Crystal & Symmetry & System & Functional & Remark & Ionization energy [eV] \\
\hline
LiLa2HO3 & Immm & (101) surface, ending in half a plane of LiO over O, from the bulk band edges & r2SCAN meta-GGA & - & 4.63 \\
RhCaF6 & R-3, no. 148 & (0001)-oriented surface, top layer 3 F, then Rh, from the bulk band edges & HSE06 hybrid DFT & - & 10.24 \\
linnaeite (tricobalt tetrasulfide) & - & (311)-oriented surface, top layer 2 S (out of 3 S), then S, from the bulk band edges & r2SCAN meta-GGA & - & 5.60 \\
Re6Ba2S11 & R-3c, no. 167 & (01-12)-oriented surface, top layer a half layer of S, then BaS, from the bulk band edges & HSE06 hybrid DFT & - & 4.83 \\
Mg2SmH7 & P41212, no. 92 & (101)-oriented surface, top layer 3 H, then H, from the bulk band edges & r2SCAN meta-GGA & 4f levels left out & 5.64 \\
LiHSeO3 & P212121 & (010) surface, ending in O over O and LiH, from the bulk band edges & r2SCAN meta-GGA & - & 6.56 \\
VNb6Tl2Cl18 & R-3, no. 148 & (10-11)-oriented surface, top layer Cl, then V, from the bulk band edges & HSE06 hybrid DFT & - & 5.32 \\
HfCrAgS4 & Imma, no. 74 & (001)-oriented surface, top layer 2 S, then 2 Hf, from the bulk band edges & r2SCAN meta-GGA & - & 5.85 \\
AuInSe2 & I-42m & (001) surface, ending in Au over 2 Se, from the bulk band edges & r2SCAN+rVV10 & - & 6.02 \\
TiCa2O4 & Pnma, no. 62 & (010)-oriented surface, top layer a half layer of Ca, then O, from the bulk band edges & HSE06 hybrid DFT & - & 6.50 \\
cobalt monogermanide & Pnma, no. 62 & (101)-oriented surface, top layer Ge, then Ge and 2 Co, from the bulk band edges & r2SCAN meta-GGA & - & 4.94 \\
CaSr2SbN & P4/mmm, no. 123 & (100)-oriented surface, top layer a half layer of SrCaN, then SrSb, from the bulk band edges & r2SCAN+rVV10 & - & 2.12 \\
lead aluminate & Ama2, no. 40 & (100)-oriented surface, top layer AlO, then O, from the bulk band edges & r2SCAN meta-GGA & - & 7.22 \\
Sn2PdRuNb2 & I-42d, no. 122 & (001)-oriented surface, top layer a half layer of RuPd, then Nb2Sn2, from the bulk band edges & r2SCAN meta-GGA & - & 4.55 \\
Ni4Ti3Sb4 & I-42m, no. 121 & (001)-oriented surface, top layer a half layer of Ni, then Sb, from the bulk band edges & HSE06 hybrid DFT & - & 4.42 \\
lecontite (NH4NaSO4·2H2O) & - & (001)-oriented surface, top layer Na, then O, from the bulk band edges & HSE06 hybrid DFT & - & 7.54 \\
L21 CrRu2Ge & - & (111)-oriented surface, top layer a half layer of Ru, then Cr, from the bulk band edges & HSE06 hybrid DFT & - & 3.64 \\
PdK2As2 & Cmcm, no. 63 & (110)-oriented surface, top layer K, then As, from the bulk band edges & HSE06 hybrid DFT & - & 2.53 \\
huntite-type yttrium gallium borate & - & (11-23)-oriented surface, top layer O (out of BO), then a half layer of B, Y, a half layer of O, O, O, a half layer of Ga, BO, 2 O, a half layer of O and Ga, from the bulk band edges & HSE06 hybrid DFT & - & 8.27 \\
CoTm2BaO5 & Pnma, no. 62 & (001)-oriented surface, top layer Co, then 2 O, from the bulk band edges & r2SCAN+U & 4f levels left out & 4.43 \\
Sc2Si9B36C & Cm, no. 8 & (20-1)-oriented surface, top layer a half layer of Sc, then Si, from the bulk band edges & HSE06 hybrid DFT & - & 5.51 \\
stannite-type InZn2CuS4 & - & (110)-oriented surface, top layer CuInS2, then S, from the bulk band edges & HSE06 hybrid DFT & - & 5.97 \\
LuMoO4Br & P-1 & (01-1) surface, ending in O over Br and Lu, from the bulk band edges & r2SCAN meta-GGA & - & 7.80 \\
CaMoO4 & I41/amd & (110) surface, ending in 2 O over CaMo, from the bulk band edges & HSE06 hybrid DFT & - & 9.00 \\
Cd2Sn2SbP3 & C2 & (20-1) surface, ending in half a plane of P over Cd, from the bulk band edges & HSE06 hybrid DFT & - & 5.21 \\
NiCaH3BP2O10 & C2/c, no. 15 & (11-1)-oriented surface, top layer O (out of HO), then O, from the bulk band edges & HSE06 hybrid DFT & - & 8.02 \\
BaTeO3 & P21/m & (011) surface, ending in Te over O, from the bulk band edges & HSE06 hybrid DFT & - & 5.91 \\
PtLa2CaO6 & P21/c, no. 14 & (010)-oriented surface, top layer O, then O and La, from the bulk band edges & r2SCAN meta-GGA & - & 5.00 \\
potassium hydrogen oxalate & P21/c, no. 14 & (10-2)-oriented surface, top layer K, then HCO3, from the bulk band edges & r2SCAN+rVV10 & - & 6.21 \\
ZrY6O12 & R-3, no. 148 & (10-11)-oriented surface, top layer O, then O and Y, from the bulk band edges & r2SCAN meta-GGA & - & 6.05 \\
CrInO4F & C2/m, no. 12 & (001)-oriented surface, top layer F, then InO2, from the bulk band edges & r2SCAN meta-GGA & - & 9.59 \\
monoclinic copper(II) fluoride & - & (100)-oriented surface, top layer F, then Cu, from the bulk band edges & HSE06 hybrid DFT & - & 9.01 \\